Simulation summary

Formula; Symmetry; System; Functional; Remark; E_strain [meV atom⁻¹]; Uniaxial stress σ (positive in tension) [GPa]
4H-Ag; P6₃/mmc; [0001] axis strained by -3%, remaining dimensions unchanged; revTPSS; doubtful: the k-mesh, or the interpolation on it, may be too coarse; 10.79; -6.819